DFT results

We ran HSE06 on r²SCAN+rVV10 geometries on zinc blende AlN co-doped with 16.7% Mg and 16.7% Hf on the cation sites (σ = 0, single SQS configuration, Al32Mg8Hf8N48) (remark: not checked against measurements) and found that its relative energy with respect to the wurtzite phase is 63.6 meV per formula unit.
We ran DFT-PBEsol on layered hexagonal Zn0.67Mg0.33O with Ti donors on 2.08% of the cation sublattice and compensating metal-site vacancies on 2.08% of it, flat layers imposed (σ = 0, single SQS configuration, Zn30Mg16TiO48) (remark: not checked against measurements) and found that its relative energy with respect to the wurtzite phase is 30.7 meV per formula unit.
We ran DFT (r2SCAN) on Ca/Ta co-doped rocksalt GaN with 4.17% Ca and 2.08% Ta on the cation sites (σ = 0, single SQS configuration, Ga45Ca2TaN48) (remark: the same calculation in r2SCAN+rVV10 missed its lab check) and found that its relative energy with respect to the wurtzite phase is 822.3 meV per formula unit.
When Zn/V co-doped rocksalt AlN with 25% Zn and 12.5% V on the cation sites (σ = 0, single SQS configuration, Al30Zn12V6N48) is calculated with HSE06 on r²SCAN+rVV10 geometries (remark: the same calculation in r2SCAN+rVV10 missed its lab check), the relative energy with respect to the wurtzite phase is 356.4 meV per formula unit.
When layered hexagonal (held flat) AlN with In on 33.3% of the cation sites (stress-free, one quasi-random Al32In16N48 cell) is calculated with r²SCAN+rVV10 (remark: not checked against measurements), the relative energy with respect to the wurtzite phase is 346.7 meV per formula unit.
We ran DFT (r2SCAN) on Dy-substituted AlN in the layered hexagonal phase, kept flat, with Dy at 16.7% cation-site occupancy (σ = 0, single SQS configuration, Al40Dy8N48) (remark: not checked against measurements) and found that its relative energy with respect to the wurtzite phase is 256.5 meV per formula unit.
When rock salt AlN with Mg on 4.17% of the cation sites and O on 4.17% of the anion sites (stress-free, one quasi-random Al46Mg2N46O2 cell) is calculated with DFT-PBEsol (remark: the same calculation in r2SCAN+rVV10 missed its lab check), the relative energy with respect to the wurtzite phase is 188.1 meV per formula unit.
We ran r²SCAN+rVV10 on sphalerite-type GaN with Ti occupying 12.5% of the cation sublattice and compensating vacancies occupying 4.17% of it (σ = 0, single SQS configuration, Ga40Ti6N48) (remark: not checked against measurements) and found that its relative energy with respect to the wurtzite phase is 37.1 meV per formula unit.